Computed values

Within AM05, Ge5Si2C [Cmm2] (at 12 GPa) is found to have an electronic density of states near the Fermi level (within about 0.2 eV) of 0.059 states/eV per atom.

Within r²SCAN+SOC, SnAuPd4 [C2/m] (-1.5% uniaxial strain along [001]) is found to have an electronic density of states near the Fermi level (within about 0.2 eV) of 0.395 states/eV per atom, an E(ε) − E(0) of 1.253 meV per atom and a tension-positive uniaxial stress of -1.765 GPa.

Sr2WO5 [C2/c] (+2.4% biaxial strain in the (001) plane, other dimensions held) was studied in HSE06, where its highest Gamma-point phonon wavenumber of the calculated cell equals 924.4 cm⁻¹, its E(ε) − E(0) equals 8.101 meV per atom and its ⟨σ∥⟩ (tension positive) equals 4.027 GPa.

Cu2MgGeTe4 [I-42m] was studied in HSE06, where its formation energy per atom equals -0.40 eV/atom.